First-principles data

Crystal; Symmetry; Theory; Result
Ca₂MnIr₃; R-3m; r2SCAN meta-GGA; "relative change in magnetic moment per unit volumetric strain, (dM/M)/(dV/V) 0.77; bulk modulus (K) 137 GPa"
CoRh6Zn; C2/m; r2SCAN meta-GGA; "Vzz at the Co nucleus 3.61 ×10²¹ V/m²; asymmetry parameter of the electric field gradient at Co 0.10; magnitude of the Co quadrupole coupling constant 36.7 MHz; Co NQR frequency ν_NQR (highest line) 7.85 MHz; Vzz at the Zn nucleus -0.16 ×10²¹ V/m²; asymmetry parameter of the electric field gradient at Zn 0.91"
Rb₃Nb₂AsSe₁₁; Cc; r²SCAN+rVV10; theoretical band gap Eg 1.43 eV
Sc4Pd5Zn; P4/mmm; r2SCAN meta-GGA; "unscreened Drude plasma frequency ħω_p 5.34 eV; smallest principal Drude plasma energy ħω_p 4.34 eV; lowest plasmon energy ħω_pl 10.67 eV; −ε′/ε″ (633 nm) 0.41; absorptance averaged over the solar spectrum in the opaque limit 38 %; visible transmittance T_vis at a film thickness of 10 nm 45 %"
SrNiCuSi₂; I-4m2; r2SCAN meta-GGA; "magnitude of the Ni quadrupole coupling constant 0.461 MHz; Ni NQR frequency ν_NQR (highest line) 0.230 MHz; Vzz at the Cu nucleus 0.88 ×10²¹ V/m²; asymmetry parameter of the electric field gradient at Cu 0.00; magnitude of the Cu quadrupole coupling constant 4.66 MHz; Cu NQR frequency ν_NQR (highest line) 2.33 MHz"
GaSnCl₃; R-3; r²SCAN+rVV10; "Vzz at the Cl nucleus 8.41 ×10²¹ V/m²; asymmetry parameter of the electric field gradient at Cl 0.55; magnitude of the Cl quadrupole coupling constant 16.6 MHz; Cl NQR frequency ν_NQR (highest line) 8.71 MHz"
NH₄Fe(HCO₂)Cl₂; C2/c; r²SCAN+U+rVV10; "effective density of states in the valence band at 300 K 2.1e+21 cm⁻³; energy separation to the next valence band of the same spin 0.00 eV; E_VBM − E_VBM(opposite spin) 0.50 eV"
YMnInS₃; Pnma; r2SCAN meta-GGA; "shortest Mn–S bond length 2.38 Å; shortest In–S bond length 2.72 Å; shortest Y–S bond length 2.74 Å"